1. Zn$_3$S$_2$Se [P3m1]: DFT-r2SCAN hole eff. mass (directional harmonic avg.) 0.428 mₑ
2. SnGe$_4$Si$_7$ [Cm], +2.25% uniaxial strain along [010], other dimensions held: GFN1-xTB (tight binding) (remark: doubtful: the gap is so narrow that the bands may be inverted) hole eff. mass (directional harmonic avg.) 0.212 mₑ
3. Ga$_6$PAs$_5$ [P3m1]: DFT (LDA) hole eff. mass (directional harmonic avg.) 0.101 mₑ
4. Zn$_3$Mg$_2$S$_4$Se [R3m], +3% biaxial strain in the (0001) plane: DFT-PBEsol hole eff. mass (directional harmonic avg.) 0.422 mₑ, strain energy E$_s$ 13.25 meV per atom, avg. in-plane stress (+ = tension) 3.308 GPa
5. AgHgAsS3 [Cc]: PW91 hole eff. mass (directional harmonic avg.) 1.149 mₑ
6. indium scandium aluminum nitride (InScAl$_2$N$_4$) [Pm]: DFT-PBE (remark: doubtful) hole eff. mass (directional harmonic avg.) 2.316 mₑ
7. CdPbO2 [P4/nmm]: r2SCAN+rVV10 (remark: doubtful) hole eff. mass (directional harmonic avg.) 1.154 mₑ
8. TiSi$_6$C$_7$ [R3m]: GFN1-xTB (tight binding) hole eff. mass (directional harmonic avg.) 1.271 mₑ
9. hexagonal cadmium(II) telluride [P6$_3$mc]: rVV10 hole eff. mass (directional harmonic avg.) 0.106 mₑ; vs measured: CdTe (zincblende, F-43m): hole mass = 0.66 m_e (77 K)
10. SnSiO$_4$ [P$\bar{3}$m1]: DFT-r2SCAN (remark: doubtful) hole eff. mass (directional harmonic avg.) 2.347 mₑ
11. B$_2$NP [C2/m]: rVV10 hole eff. mass (directional harmonic avg.) 0.604 mₑ, G$_{Hill}$ 57.92 GPa, modulus of elasticity (Hill average) 142.9 GPa, Voigt-Reuss-Hill Poisson ratio ν$_{VRH}$ 0.234
12. Li$_4$TiO$_4$ (lithium orthotitanate) [Cmcm], +4.5% shear strain between [001] and [010]: DFT-PBEsol (remark: doubtful) hole eff. mass (directional harmonic avg.) 2.304 mₑ